We ran GGA-PBEsol on LaMo2Ga2C (P4/mmm, #123) and found that its lowest zone-centre optic mode frequency (negative when imaginary) is 128.7 cm^-1.